Computed values

At the r2SCAN+rVV10 level, the (001) surface of tetragonal LiGa₃As₂Te₂ (P4̄m2) shows a surface energy of 0.50 J/m2.